RuAl thermal ALD on Al/Ru-terminated RuAl(110) using RuH2(PF3)4 followed by Al(CH3CH(CH2)CH3)3, doses: 10 Pa for 2 s then 100 Pa for 10 s, with 5 s purges by a mean-field microkinetic model on r2SCAN+rVV10//rev-vdW-DF2 (worse than guessing on published processes) (remark: this model missed its lab check; growth from the precursor alone may be false; the slab's lower magnetic state isn't used; no growth of RuAl, with solid AlF3 favoured; that may be false, as this functional puts deposition too far uphill) => net growth per cycle (GPC) of Al at 100 °C 0.00 atoms/nm², net growth per cycle (GPC) of Ru at 100 °C 0.00 atoms/nm²
thermal ALD of ZrAl3 on Al-terminated D023-ZrAl3(110) from Zr(N(CH3)2)4, then AlI3, then H2, doses: 10 Pa for 2 s then 100 Pa for 10 s then 100 Pa for 10 s, with 5 s purges by a mean-field microkinetic model on r2SCAN+rVV10//rev-vdW-DF2 (worse than guessing on published processes) (remark: this model missed its lab check; growth from the precursor alone may be false; the model has no sink for the precursor's carbon, so any that stays limits growth; saturation is unsure, as dense layers rebuild the surface; no growth of ZrAl3, with solid ZrC favoured; that may be false, as this functional puts deposition too far uphill) => net growth per cycle (GPC) of Al at 300 °C -0.084 atoms/nm², net growth per cycle (GPC) of Zr at 300 °C -0.028 atoms/nm²
thermal ALD of CuAl2 on Al/Cu-terminated θ-CuAl2(101) from [Cu(Me-amd)]2, then Al(CH3)3, then H2, doses: 10 Pa for 2 s then 100 Pa for 10 s then 100 Pa for 10 s, with 5 s purges, Me-amd: N,N'-dimethylacetamidinate by a mean-field microkinetic model on rev-vdW-DF2 (worse than guessing on published processes) (remark: this model missed its lab check; growth from the precursor alone may be false; the precursor already loosens a ligand as it lands; the model has no sink for the precursor's carbon, so any that stays limits growth; saturation is unsure, as dense layers rebuild the surface; unlimited, CVD-like growth from an endless supply of gas, off the film's composition, with solid C favoured; the amount may depend on the film's assumed reach) => net growth per cycle (GPC) of Al at 400 °C 45 atoms/nm², net growth per cycle (GPC) of Cu at 400 °C 43 atoms/nm²
thermal ALD of Ni2Al3 on Al-terminated Ni2Al3(10-11) from Ni(CH2CHCH2)2, then Al(CH3CH(CH2)CH3)3, doses: 10 Pa for 2 s then 100 Pa for 10 s, with 5 s purges by a mean-field microkinetic model on RPBE//rev-vdW-DF2 (worse than guessing on published processes) (remark: this model missed its lab check; growth from the precursor alone may be false; the precursor already loosens a ligand as it lands; the model has no sink for the precursor's carbon, so any that stays limits growth; no growth of Ni2Al3; that may be false, as this functional puts deposition too far uphill) => net growth per cycle (GPC) of Al at 100 °C 0.00 atoms/nm², net growth per cycle (GPC) of Ni at 100 °C 0.00 atoms/nm²
thermal ALD of CoAl on Al/Co-terminated CoAl(110) from Co(tmeda)Cl2, then AlH(CH3)2, doses: 10 Pa for 2 s then 100 Pa for 10 s, with 5 s purges, tmeda: tetramethylethylenediamine by a mean-field microkinetic model on r2SCAN+rVV10//rev-vdW-DF2 (worse than guessing on published processes) (remark: this model missed its lab check; the model has no sink for the precursor's carbon, so any that stays limits growth; the slab's lower magnetic state isn't used; no growth of CoAl, with solid C favoured; that may be false, as this functional puts deposition too far uphill; the co-reactant alone keeps depositing its own metal) => net growth per cycle (GPC) of Al at 200 °C 0.28 atoms/nm², net growth per cycle (GPC) of Co at 200 °C 0.00 atoms/nm²
thermal ALD of CuAl on Al/Cu-terminated η2-CuAl(001) (axes b < c < a) from Cu(dmap)2, then AlH3(N(CH3)3), doses: 10 Pa for 2 s then 100 Pa for 10 s, with 5 s purges, dmap: 1-dimethylamino-2-propoxide by a mean-field microkinetic model on RPBE//rev-vdW-DF2 (worse than guessing on published processes) (remark: this model missed its lab check; growth from the precursor alone may be false; the precursor already loosens a ligand as it lands; the model has no sink for the precursor's carbon, so any that stays limits growth; saturation is unsure, as dense layers rebuild the surface; the cycles deposit an excess of the co-reactant's metal, off the film's composition; the co-reactant alone keeps depositing its own metal) => net growth per cycle (GPC) of Al at 200 °C 92000 atoms/nm², net growth per cycle (GPC) of Cu at 200 °C 4.2 atoms/nm²
thermally activated (plasma-free) ALD of NiAl on NiAl(100) with Al termination, exposures in the order Ni(CO)4, AlCl3, H2, doses: 10 Pa for 2 s then 100 Pa for 10 s then 100 Pa for 10 s, with 5 s purges by a mean-field microkinetic model on optB88-vdW//rev-vdW-DF2 (worse than guessing on published processes) (remark: this model missed its lab check; growth from the precursor alone may be false; the model has no sink for the precursor's carbon, so any that stays limits growth; saturation is unsure, as dense layers rebuild the surface; unlimited, CVD-like growth from an endless supply of gas, off the film's composition, with solid C favoured) => net growth per cycle (GPC) of Al at 300 °C 0.55 atoms/nm², net growth per cycle (GPC) of Ni at 300 °C 110 atoms/nm²